triclinic niobium trisulfide by r2SCAN+rVV10 => stiffness matrix element C45 -0.2 GPa, stiffness matrix element C46 1.5 GPa, stiffness matrix element C56 0.1 GPa
Sc8RuAg2 (C2/m) by DFT (r2SCAN) => formation enthalpy -0.3 eV per atom
ordered SnSe0.5S0.5 (P21/m) by r2SCAN+rVV10 => bulk modulus B 32 GPa
Ti2WGa2 (P4/mbm) by DFT (r2SCAN) => L* value 75, CIELAB a* 0.00, CIELAB yellow-blue coordinate b* 0.00, chroma C* 0.00